Calculated properties

At the r2SCAN on HSE06 geometries level, a defect pair of an O monovacancy and Ba on the Hf site in m-hafnium oxide (charge +1, spin 1/2, on the O site with 3 Hf at a mean 2.08 Å, about C1 symmetry, nucleus: O with 2 Hf at 2.07 to 2.25 Å, 1 O at 2.31 Å and 1 Ba at 2.42 Å, with the most spin) (remark: this charge is never the stable one) shows an e²qQ/h for ¹⁷O of -10.5 MHz and a net spin within the atom's Voronoi cell of 0.622 electrons. At the ωB97M-V/SMD//B3LYP-D4 with 12 explicit outer waters level, the reaction of [Pd(C3H4N2)(H2O)3]²⁺ with C3H4N2 in water to give [Pd(C3H4N2)2(H2O)2]²⁺ and H2O (ligand, in any protonation state: pyrazole) (remark: this method missed its lab check; the method's mean absolute error on like measurements is 2.5 log units) shows a base-10 logarithm of the binding constant K at 25 °C of 9.3 and a standard molar Gibbs energy of reaction at 25 °C of -52.9 kJ mol⁻¹. According to ωB97X-D3(BJ), the gas-phase abstraction Co(EtCp)2 + OH → Co(cyclo[C(CH2CH2)CHCHCHCH])(EtCp) + H2O has a S(TS) − S(separated reactants) at 298 K and 1 bar on the triplet path of -133.1 J/(mol K) and a ZPE correction to ΔH‡ (triplet surface, relative to separated reactants) of -6.5 kJ mol⁻¹. According to r2SCAN+rVV10, the reaction O-H* + O-GeCl3* → (O)2GeCl2* + HCl (later ligand exchange; following O-H* + GeCl4 → O-GeCl3* + HCl; the grafted Ge is bonded to one O of the surface) on amorphous SiO2 with 4.1 OH/nm² (1.45 nm² surface cell) (remark: not checked against measurements; one patch of a glass that a learned potential made) has a reaction energy including product desorption of 0.71 eV, an energy of reaction to the separated products, best of the sites examined of 0.58 eV, a ΔE_rxn (adsorbed products, before desorption) of 0.43 eV and an E_des (product) of 0.28 eV. At the r2SCAN on HSE06 geometries level, Zn on the Zr site in monoclinic zirconia (No. 14) (charge -1, spin 1/2, about C1 symmetry, nucleus: Zn with 3 O at 2.00 to 2.05 Å, part of the defect, 2.6 Å from the atom with the most spin) (remark: this charge is never the stable one) shows an eQV_zz/h (⁶⁷Zn) of 22.3 MHz and a net spin within the atom's Voronoi cell of 0.008 electrons. According to PBEsol on HSE06 geometries, Au on the Al site in alpha-alumina (charge 0, spin 1, about C3 symmetry, nucleus: Al with 6 O at 1.86 to 2.00 Å, 2.74 Å from the atom with the most spin) has an e²qQ/h of ²⁷Al of 3.48 MHz and a net spin within the atom's Voronoi cell of -0.003 electrons. According to DFT-PBEsol, one adsorbed In atom on the bare (10-10) surface of AlN (remark: the same calculation in r2SCAN+rVV10 missed its lab check on barriers) has an adatom migration barrier for hopping in the most favourable direction of 0.081 eV and a hopping barrier in the direction with the second-lowest diffusion barrier of 0.795 eV. According to DFT-r2SCAN, a Zn atom (neighbours O at 1.85, 1.90 and 1.92 Å; nearest metal Zn at 3.07 Å; 2.31 Å from the defect) at an O vacancy (charge +2; the missing O was bonded to 1 Ga and 3 Zn; nearest metals Zn at 2.3 Å, Zn at 2.5 Å, Zn at 2.6 Å, Ga at 2.8 Å and Zn at 3.2 Å) in amorphous InGaZnO_x (In/Ga/Zn molar ratio 1/3/6) (remark: such values missed their lab check; a learned potential made the glass; includes a lasting rearrangement of the glass) has a ⁶⁷Zn quadrupolar coupling constant C_Q of 55.0 MHz and a η (EFG) of 0.12. According to rev-vdW-DF2, an ordered monolayer of the sulfonic acid C8H18O3S (R-SO3H → RSO3* + ½ H2, R = octyl) on pristine (110) face of RuAl (areal density 3.99 nm⁻², 1-molecule supercell) (remark: this kind of calculation missed its lab check; r2SCAN+rVV10's magnetism here may be an artefact; such changes were mostly too negative) has a work-function modification Δϕ due to the coating of -0.67 eV. According to HSE06-D3(BJ)//r2SCAN+rVV10, the reaction Mg* + F* + CH4(g) → Mg(CH3)* + HF(g) at a top Mg atom (originally bonded to 3 O and 3 F) on fluorinated MgO(111), with 13.1 F per nm² (1.22 nm² cell) (remark: not checked against measurements) has a ΔE_rxn for the ligand-uptake step of 2.95 eV. According to rev-vdW-DF2//r2SCAN+rVV10, the reaction SiH2(NEt2)2 → SiH2(NEt2)* + NEt2* (dissociative adsorption) on bare β-Si3N4(0001) (1.50 nm² supercell) (remark: r2SCAN+rVV10 missed its lab check on barriers; other bonds change too) has an energy barrier in the reverse direction of 4.16 eV. According to DFT-r2SCAN, Fe migration by the interstitial mechanism in wurtzite GaN (P63mc) (path: the lowest for long-range travel within one plane, charge +1) (remark: a rival form or path lies close; the supercell may bias an open shell's anisotropy; not checked against measurements) has a biaxial strain sensitivity of the activation energy for migration, (001) plane, tension positive of -4 meV/%, a min. dE_m/dε over orientations (uniaxial stress ∥ [100], tensile ε > 0) of -31 meV/% and a maximum strain derivative of the migration barrier over orientations, uniaxial stress along [100] (tensile strain positive) of 46 meV/%.